[r2SCAN+rVV10] bare θ-TaN(0001), ending in Ta, surface Ta atom (bonded to 3 N, and to Cl of the adsorbate; level with the adsorbate-free surface's top heavy atom; one of 2 alike) beside reacted SiMe3Cl (split into C2H6Si (on Ta), CH3 (on Ta) and Cl (on Ta)), surface coverage 1.12 nm⁻² (remark: the surface is metastable, as it has a lower form; other products may be lower): min. Ta-N bond distance = 2.22 Å, maximum Ta–N bond length = 2.27 Å, surface–adsorbate Ta–Cl bond length = 2.58 Å